Calculated properties

Task: estimate the DFT-PBEsol result for Al2PAs (P-4m2).
Answer: calculated E_gap 1.1 eV

Q: What does AM05 give for orthorhombic ZrSc2As2SeS (Pmmm) (1:1 superlattice)?
A: The mean density of states in a window of roughly ±0.4 eV centred on EF is 0.360 states/eV per atom.